ordered HgTa$_{0.5}$Nb$_{0.5}$HS$_2$ (P3m1, #156) by r2SCAN+rVV10 -> E$_f$ -0.79 eV atom⁻¹
Pt2Cu5Ge (Pbam) by r²SCAN -> TD-DFT optical penetration depth δ$_p$ at λ = 30.4 nm 13.4 nm, TD-DFT optical penetration depth δ$_p$ at λ = 58.4 nm 8.0 nm, reflectivity at 30.4 nm (TDDFT) 1.27 %, reflectivity at 58.4 nm (TDDFT) 9.4 %